SevenNet-l3i5 (machine-learned potential) predicts that arsenic incorporated on the oxygen sublattice (AsO) in rhombohedral BiBaO₃ [R3̄] (1/18 substitution) (remark: doubtful: the cells may differ in a second way, such as a distortion that only some of them made, so their differences needn't come from the stated change) has a substitution energy E_sub of 1.1 eV.
DFT-PBEsol predicts that the (001) surface of FeNi2 [Cmcm] (3.5 Å film) has a magnetic moment of 1.4 μB per atom.
r2SCAN+SOC predicts that Ta₄NbW intermetallic [P4/mmm] has a density of states within about 0.2 eV of the Fermi energy of 1.093 states/eV per atom.
DFT (LDA) gives a (100)-oriented surface of strontium magnesium zinc germanide (SrMgZnGe₂) [I4̄m2] (film thickness 10.9 Å) a density of states within about 0.2 eV of the Fermi energy of 0.413 states/eV per atom.
GW (G0W0 from r2SCAN) predicts that manganese incorporated on the silver sublattice (MnAg) in potassium silver arsenide (K₂AgAs) [Cmcm] (doped with 12.5% manganese) has a theoretical largest energy gap near the Fermi level of 0.853 eV and a theoretical energy of the lowest unoccupied state relative to the highest occupied state of 0.369 eV.
hybrid DFT (HSE06) predicts that a (001)-oriented surface of Hf₆Fe₅Ni intermetallic [Immm] (film thickness 13.2 Å) (remark: doubtful: it includes the strain energy of another functional's geometry) has a surface energy σ of 2.7 J m-2.
DFT (r2SCAN) gives a neutral missing nitrogen atom (VN) (site 2 of 2) in Zr₅C₂N₃ [I4/mmm] (50 atoms per supercell, pure elements as reference) (remark: doubtful) a formation energy of 3.5 eV.
HISS gives potassium sodium cadmium fluoride (K₂NaCdF₆) [I4/m] (remark: doubtful: the average over energy may be far from the value at the Fermi level itself, and can even change the other way) a density of states within about 0.2 eV of the Fermi energy of 0.837 states/eV per atom.